{"formula": "clean (001) face of HfO2 in the monoclinic phase", "case": "surface Hf atom (bonded to 6 O; 0.9 Å below the adsorbate-free surface's top heavy atom) beside reacted acetylacetone (enol) (split into C5H7O2 (on Hf) and H (on O)), at a coverage of 0.95/nm²", "xc": "r2SCAN ΔSCF on r2SCAN+rVV10 geometries", "remark": "its lab check passed, but had no case like this; the surface is metastable, as it has a lower form; other products may be lower; less sure for a transition metal in a compound", "Hf 4f7/2 core-level shift with respect to the substrate line [eV]": -0.09, "Hf 4f7/2 CLS in the initial-state approximation, relative to the substrate peak [eV]": -0.25, "relaxation contribution to the Hf 4f7/2 chemical shift with respect to the substrate peak [eV]": 0.16}